Simulation summary

crystal  space group  method  result  measured
L10 CoNi  No. 123  r²SCAN  shear modulus 90.7 GPa; Young's modulus 240 GPa; Poisson ratio 0.32; density 9.19 g/cm³; hydrostatic bulk modulus 224 GPa; universal anisotropy index 5.4  CoNi (fcc, Fm-3m): shear modulus 69.6 GPa, Young's modulus 183.4 GPa (tensile test)
CuReF6  P-1  r²SCAN  net magnetic moment 0.00 μB/atom  -
rhodium vanadium selenide (RhV2Se4)  No. 12  r²SCAN  volume 18.7 Å³/atom  -
barium silver zinc silicide (Ba2AgZn4Si3)  No. 115  r²SCAN  colour CIELAB (L*) 78; colour CIELAB (a*) -2; colour CIELAB (b*) 0.00; colour CIELAB (C*) 2  -
Na3 Sb2 Sc1 Te6  No. 12  r²SCAN+rVV10 shifted to the HSE06 gap  calculated onset above band gap 0.22 eV; onset of direct absorption at 10 per μm 1.86 eV; direct absorption at 589 nm 51 per μm; efficiency of an ideal solar cell 0.5 μm thick by direct absorption 23.1 %  -
Sr (strontium)  No. 166  r²SCAN  colour CIELAB (L*) 83; colour CIELAB (a*) 1; colour CIELAB (b*) 0.00; colour CIELAB (C*) 1  -
NiPd2Cu3 intermetallic  No. 123  r²SCAN  calculated band gap 0.00 eV  -
BaMg7Zn5 intermetallic  No. 44  r²SCAN  electrons per atom (filled shells, Ba 5p) 6.0; band centre from the Fermi level (filled shells, Ba 5p) -13.49 eV; electrons per atom (filled shells, Zn 3d) 10; band centre from the Fermi level (filled shells, Zn 3d) -7.46 eV  -